Simulation summary

Formula, Space group, Method, Heat of formation [eV/atom], measured
tetragonal BiOBr, P4/nmm, HSE06+D3, -1.17, formation enthalpy = -297 kJ/mol
Na2Sr3P4, P21/c, r2SCAN+rVV10, -1.02, -
Zr8C4O3, R-3m, DFT (r2SCAN), -1.75, -
BaMgO2, P3121, HSEsol, -2.71, -